{"compound": "hexagonal Li2SrRh3", "space_group": "P6/mmm, no. 191", "method": "r²SCAN", "mass per unit volume [g/cm^3]": 6.67, "atomisation energy per atom [eV per atom]": 3.71, "density of states at the Fermi level [per eV per atom]": 0.42}
{"compound": "triclinic Gd3(BO3)S3", "space_group": "P-1, no. 2", "method": "PBE", "mass per unit volume [g/cm^3]": 6.07, "energy above the convex hull of competing phases [meV atom⁻¹]": 8, "atomisation energy per atom [eV per atom]": 6.16}
{"compound": "Bi8B27O36F9", "space_group": "P1", "method": "r2SCAN+rVV10", "mass per unit volume [g/cm^3]": 4.30, "energy above the convex hull of competing phases [meV atom⁻¹]": 47, "atomisation energy per atom [eV per atom]": 6.11, "density of states at the Fermi level [per eV per atom]": 0.00}
{"compound": "K2BaSiO4", "space_group": "Pmn21", "method": "r²SCAN", "mass per unit volume [g/cm^3]": 3.75, "atomisation energy per atom [eV per atom]": 5.12}
{"compound": "Na9Ba4O", "space_group": "R3", "method": "PBEsol", "mass per unit volume [g/cm^3]": 2.19, "density of states at the Fermi level [per eV per atom]": 0.69}
{"compound": "tetragonal MnSbO4", "space_group": "I41md, no. 109", "method": "r²SCAN", "mass per unit volume [g/cm^3]": 6.05, "atomisation energy per atom [eV per atom]": 4.64, "density of states at the Fermi level [per eV per atom]": 0.12}
{"compound": "half-Heusler LiMgBi", "method": "r²SCAN", "mass per unit volume [g/cm^3]": 5.13, "atomisation energy per atom [eV per atom]": 2.40}
{"compound": "Ca4La3As3", "space_group": "P63mc", "method": "PBE", "mass per unit volume [g/cm^3]": 4.27, "atomisation energy per atom [eV per atom]": 3.77, "density of states at the Fermi level [per eV per atom]": 0.61}
{"compound": "SrNi3O6", "space_group": "C2/m", "method": "r²SCAN", "mass per unit volume [g/cm^3]": 4.91, "energy above the convex hull of competing phases [meV atom⁻¹]": 0, "atomisation energy per atom [eV per atom]": 4.79}
{"compound": "orthorhombic KSb2Cl7", "space_group": "Ima2, no. 46", "method": "r2SCAN+rVV10", "mass per unit volume [g/cm^3]": 2.83, "atomisation energy per atom [eV per atom]": 2.89}
{"compound": "rhombohedral La2Ce3P4Te", "space_group": "R-3m, no. 166", "method": "r²SCAN", "mass per unit volume [g/cm^3]": 5.61, "energy above the convex hull of competing phases [meV atom⁻¹]": 5, "atomisation energy per atom [eV per atom]": 5.38, "density of states at the Fermi level [per eV per atom]": 0.50}
{"compound": "monoclinic Hg2As3I", "space_group": "C2/c, no. 15", "method": "r2SCAN+D4", "mass per unit volume [g/cm^3]": 7.73, "energy above the convex hull of competing phases [meV atom⁻¹]": 5}
{"compound": "orthorhombic CaZn", "space_group": "Cmcm, no. 63", "method": "r²SCAN", "mass per unit volume [g/cm^3]": 3.35, "energy above the convex hull of competing phases [meV atom⁻¹]": -4, "atomisation energy per atom [eV per atom]": 2.03, "density of states at the Fermi level [per eV per atom]": 0.75, "measured": "density 3.23 g/cm³ (CrB type, X-ray density, X-ray diffraction)"}
{"compound": "monoclinic rubidium tetrafluoroferrate(III)", "space_group": "C2/c, no. 15", "method": "r2SCAN+U", "mass per unit volume [g/cm^3]": 3.92}
{"compound": "cubic LiCrMnGe", "space_group": "F-43m, no. 216", "method": "r²SCAN", "mass per unit volume [g/cm^3]": 5.52, "atomisation energy per atom [eV per atom]": 3.26, "density of states at the Fermi level [per eV per atom]": 0.364}
{"compound": "rhombohedral Rb4CaCl6", "space_group": "R-3c, no. 167", "method": "r2SCAN+rVV10", "mass per unit volume [g/cm^3]": 2.83, "energy above the convex hull of competing phases [meV atom⁻¹]": -8, "atomisation energy per atom [eV per atom]": 3.67}
{"compound": "monoclinic SmHS2", "space_group": "P21/m, no. 11", "method": "r²SCAN", "mass per unit volume [g/cm^3]": 4.40, "energy above the convex hull of competing phases [meV atom⁻¹]": -5}
{"compound": "cubic Cs2ZnRu(CN)6", "space_group": "Fm-3m, no. 225", "method": "r2SCAN+rVV10", "mass per unit volume [g/cm^3]": 3.32, "energy above the convex hull of competing phases [meV atom⁻¹]": -21, "atomisation energy per atom [eV per atom]": 5.57}
{"compound": "Mn2TeO6", "space_group": "P2", "method": "r2SCAN+U", "mass per unit volume [g/cm^3]": 5.20, "energy above the convex hull of competing phases [meV atom⁻¹]": 101, "measured": "Mn2TeO6 (trirutile, P42/mnm): density 5.72 g/cm³ (powder, X-ray density)"}
{"compound": "PaMnSi2", "space_group": "Pnma", "method": "r²SCAN", "mass per unit volume [g/cm^3]": 8.41, "energy above the convex hull of competing phases [meV atom⁻¹]": -11, "atomisation energy per atom [eV per atom]": 5.27, "density of states at the Fermi level [per eV per atom]": 0.77}
{"compound": "tetragonal KMoF4", "space_group": "P4/mbm, no. 127", "method": "r²SCAN", "mass per unit volume [g/cm^3]": 3.49, "energy above the convex hull of competing phases [meV atom⁻¹]": 78, "atomisation energy per atom [eV per atom]": 4.40}
{"compound": "cubic Ac2NiCoO6", "space_group": "Fm-3m, no. 225", "method": "r²SCAN", "mass per unit volume [g/cm^3]": 9.36, "atomisation energy per atom [eV per atom]": 5.87}
{"compound": "orthorhombic Cs2LiP", "space_group": "Cmcm, no. 63", "method": "r²SCAN", "mass per unit volume [g/cm^3]": 3.56, "energy above the convex hull of competing phases [meV atom⁻¹]": -7, "atomisation energy per atom [eV per atom]": 2.07}
{"compound": "tetragonal Na7BaUP", "space_group": "P4/nmm, no. 129", "method": "r²SCAN", "mass per unit volume [g/cm^3]": 2.54, "energy above the convex hull of competing phases [meV atom⁻¹]": 64, "atomisation energy per atom [eV per atom]": 2.08}